{"formula": "NH4CsF2", "sg": "Pnma", "case": "S on N's site, in equilibrium with the phases into which the crystal would decompose", "xc": "r²SCAN with HSE06 band edges", "formation energy with Fermi level in mid gap [eV]": 0.85}
{"formula": "Co2IrPd", "sg": "P4/mmm, No. 123", "xc": "DFT-r2SCAN", "field gradient Vzz (Ir) [×10²¹ V/m²]": 2.44, "field gradient's asymmetry (Ir)": 0.00}